First-principles data

| formula | case | functional | remark | result |
|---|---|---|---|---|
| CCHCHCC on Al/Ir-terminated IrAl(110) with 15.6 preadsorbed Al atoms/nm² | periodic surface cell of 1.02 square nanometres | r²SCAN+rVV10//rev-vdW-DF2 | the same calculation in rev-vdW-DF2 missed its lab check on clean surfaces; the surface itself rearranges | formation energy ΔEf with respect to gaseous CH4 and H2 7.49 eV; ΔE_ads relative to the clean surface (positive = weaker adsorption) -0.21 eV |
| interstitial H atom near the interface of a HfSiO4 layer on Si(001) | 7.9 Å into the Si from interface 2, the lower (001) face of Si against HfSiO4, bonded to 2 Si at charge +1, bonded to 1 Si at charge -1, Fermi level at the VBM of Si, against H2 molecules | HISS | one site in one model; not checked against measurements | E_f (q = +1) 0.69 eV; E_f (q = 0) 1.80 eV; E_f (q = -1) 2.83 eV |